Simulation summary

Compound	Case	Method	Remark	Isotropic hyperfine coupling constant A_iso of the 73Ge nucleus with the most spin density, charge state 0 [MHz]
interstitial H near the interface of SiO2 on relaxed Si0.25Ge0.75(001)	8.7 Å into the Si0.25Ge0.75 from interface 1, bonded to 1 Ge + 1 Si at charge +1, bonded to 1 Si at charge -1	HSE06	one site in one model; this method missed its lab check	-69.4
near-interface H interstitial in SiO2/Ge(001)	z = 0.4 Å into a-SiO2 (z = 0 at interface 2), nearest bonded atoms 1 O at q = +1 and 1 O at q = -1	HSE06	one site in one model; the H stays a proton, with its electrons on the stack's own atoms; this method missed its lab check	-199.4
near-interface H interstitial in Al2O3/Ge(001)	2.2 Å into the amorphous Al2O3 from interface 2, the lower (001) face of Ge against Al2O3, bonded to 1 O at charge +1, bonded to 1 O at charge -1	HSE06	one site in one model; the H stays a proton, with its electrons on the stack's own atoms; this method missed its lab check	-259.6